First-principles data

rhombohedral Cu9S5
functional: DFT-r2SCAN
average potential for lithium uptake down to 0.05 V: 1.37 V
lithium storage capacity with a lower cutoff voltage of 0.05 V: 531 mAh/g
ΔV/V (Li half-cell, discharged to 0.05 V): 98 %